Crystal  Symmetry  Theory  Plasma energy [eV]  v$_{F}$,rms [×10⁵ m/s]  ρ·λ [×10⁻¹⁶ Ω m²]  Minimum plasma frequency [eV]  Largest intraband plasma frequency [eV]  Resistivity–mean free path product along the best axis [×10⁻¹⁶ Ω m²]
HfZrB$_{3}$  Cmcm  r²SCAN  4.10  5.83  17.5  3.62  4.82  12.2